DFT results

- a-SiO2 with a surface OH coverage of 4.1 per nm², reaction O-H* + MoO2Cl2 → O-MoO2Cl* + HCl at a full inhibitor layer of hexamethyldisilazane (bound by SiMe3(NHSiMe3) + H* → SiC3H9* + SiC3H11N; 2.8 per nm²), less one molecule per cell,, 1.45 nm² slab cell, gas phase at 10 Pa: transition-state theory on r2SCAN+rVV10 (remark: not checked against measurements; one patch of a glass that a learned potential made; the slab has a lower form; with estimated vibrations) Arrhenius activation energy for reaction from the adsorbed state (400 °C) 0.61 eV, log10 of the frequency factor for reaction of the adsorbed molecule in s⁻¹ at 400 °C 12.3, log10 of the rate constant from the adsorbed state in s⁻¹ at 400 °C 7.7, log kb (base 10, backward reaction, s⁻¹) at 400 °C 9.0, Arrhenius activation energy of the gaseous product's desorption step, 400 °C 0.42 eV, log10 of the pre-exponential factor for product desorption in s⁻¹ at 400 °C 15.1
- a-Si3N4 surface bearing 4.3 NH2 groups and 4.3 NH groups per nm², reaction Mo(C6H6)2 → Mo(C6H6)* + C6H6, 1.16 nm² slab cell, gas phase at 10 Pa: transition-state theory on r2SCAN+rVV10 (remark: this method missed its lab check on sticking probabilities; a lower path may exist; its edge-sharing tetrahedra may be unusually reactive; one patch of a glass that a learned potential made; the saddle may be that of another motion; the slab has a lower form) Arrhenius activation energy for reaction from the adsorbed state (250 °C) 2.08 eV, log10 of the frequency factor for reaction of the adsorbed molecule in s⁻¹ at 250 °C 12.5, log10 of the rate constant from the adsorbed state in s⁻¹ at 250 °C -7.5, log kb (base 10, backward reaction, s⁻¹) at 250 °C 3.6